1. Na₂Si₂Se₅ (Cmcm, #63), neutral vacancy on the Si sublattice (VSi) (site 2 of 2), 36-atom cell, from the pure elements: LAK (remark: doubtful: it includes the strain energy of another functional's geometry) ΔEf 4.05 eV
2. Si₃Ge₅ (P-43m, #215): GGA-PBE maximum phonon frequency at Γ (simulation cell) 393.8 cm^-1
3. Hf₅CN₄ (R-3m, #166), neutral vacancy on the Hf sublattice (VHf) (site 1 of 3), 30-atom cell: DFT-LDA (remark: doubtful) electronic density of states near the Fermi level (within about 0.4 eV) 0.218 states/eV per atom
4. Al₃AsSb₂ (I-4m2, #119): PET-OMat-S (machine-learned potential) volume 27.9 A^3/atom
5. ThGeO₄ (I4₁/amd, #141), (110) slab, 12.8 Å film: rVV10 valence band maximum below the vacuum level 7.17 eV
6. SiGe (P3m1): GGA-PBEsol unit-cell edge length a 3.922 Å, unit cell dimension c 12.85 Å
7. ZrGeO₄ (Cmmm, #65): rigid-ion Morse (force field) G_VRH 135.2 GPa, E_Hill 348.5 GPa
8. w-BN (P6₃mc, #186), (10-10) slab, 6.6 Å film: r²SCAN γ_surf -0.44 J m-2
9. SiSn (P3m1, #156), Al dopant on a Si site (AlSi) (site 2 of 4), 25% Al: GGA-PBEsol unit-cell edge length a 4.172 Å, unit cell dimension c 14.45 Å, average distance from the dopant site to its 4 nearest neighbors 2.608 Å, relative variation of the volume per atom 2.054 %
10. TaInSe2 (P3m1), neutral Ta-on-Se antisite, 36-atom cell, from the pure elements: PET-OMAD-S (machine-learned potential) ΔEf 4.34 eV
11. AlB2-type CaGa2 (P6/mmm), (11-20) surface, 6.5 Å film: GGA-PBE electronic density of states near the Fermi level (within about 0.2 eV) 1.031 states/eV per atom
12. W₂As₃ (C2/m, #12), Si dopant on an As site (SiAs) (site 2 of 3), 5.56% Si: GGA-PBE unit-cell edge length a 13.43 Å, b-axis length 3.298 Å, unit cell dimension c 9.668 Å, average distance from the dopant site to its 4 nearest neighbors 2.563 Å, relative variation of the volume per atom -0.647 %
13. Hf2Ge (I4/mcm): r²SCAN electronic density of states near the Fermi level (within about 0.4 eV) 0.362 states/eV per atom
14. ZrTi₃N₄ (Pm-3m, #221), neutral vacancy on the Zr sublattice (VZr), 32-atom cell, from the pure elements: LAK (remark: doubtful: it includes the strain energy of another functional's geometry) ΔEf 2.59 eV
15. SrZrO₃ (Pnma, #62), (001) slab, 8.7 Å film: GGA-PBE γ_surf 1.09 J m-2
16. 1T-TiSe2 (P-3m1), sheet, 4 layers: optB86b-vdW electron work function 5.51 eV
17. CsRbPtCl3Br3 (R3m): PET-OMAD-S (machine-learned potential) ΔEf -1.24 eV per atom
18. HfZrC₂ (P4/mmm, #123), (110) slab, 11.5 Å film: DFT-LDA nearest-neighbor distance averaged over all atoms 2.262 Å, vertical distance between the film's topmost and bottommost nuclei 9.234 Å, closest atom–atom distance 2.194 Å
19. RuCoSi₂ (P2₁, #4): GGA-PBE total magnetic moment per atom 0.18 μ_B/atom
20. Li2AuGa (F-43m), (110) surface, 6.5 Å film: WC electron work function 3.69 eV
21. Ga₃As₂Sb (P3m1, #156), Si dopant on a Sb site (SiSb) (site 2 of 2), 1 in 6: PET-MAD-S 1.6 (machine-learned potential) ΔE_sub 0.50 eV
22. SnWS2TeSe (P3m1), neutral Se vacancy, 24-atom cell, from the pure elements: r²SCAN (remark: doubtful: it includes the strain energy of another functional's geometry) ΔEf 0.75 eV
23. rock-salt NbC (Fm-3m), Si substituting for C, 25% Si: GGA-PBEsol unit-cell edge length a 4.626 Å, average distance from the dopant site to its 6 nearest neighbors 2.313 Å, relative variation of the volume per atom 12.57 %
24. zinc-blende AlP (F-43m): HSE theoretical band gap 2.26 eV; vs expt.: band gap = 2.41 eV (zincblende, 298 K, indirect)
25. SnPtS₂Se₂ (Pm, #6): vdW-DF-cx theoretical minimum direct energy gap 0.527 eV
26. SrAuSi₃ (I4mm, #107), (100) slab, 6.6 Å film: r²SCAN electron work function 3.98 eV
27. Fe₃CoPdNi (Amm2, #38), (010) slab, 3.6 Å film: PET-OMat-S (machine-learned potential) γ_surf 2.10 J m-2
28. GdScO3 (Pnma): RPBE+U total magnetic moment per atom 1.40 μ_B/atom
29. Ga₇AlN₈ (Cm, #8), P dopant on a N site (PN) (site 2 of 6), 1 in 24: DFT-LDA theoretical widest band gap in the vicinity of the Fermi level 1.910 eV, theoretical HOMO-LUMO gap 1.910 eV
30. MgCdCl₄ (C2/m, #12), ultrathin sheet, 1 layer: r2SCAN+rVV10 electron affinity (EA) 3.40 eV
31. Sn₂PtS₅Se (P3m1, #156), Rh dopant on a Pt site (RhPt), 1 in 4: rev-vdW-DF2 unit-cell edge length a 3.684 Å, unit cell dimension c 16.45 Å, average distance from the dopant site to its 6 nearest neighbors 2.398 Å, relative variation of the volume per atom -1.811 %
32. PtSeTe (P3m1), P substituting for Se, 11.1% P: rev-vdW-DF2 electronic density of states near the Fermi level (within about 0.4 eV) 0.319 states/eV per atom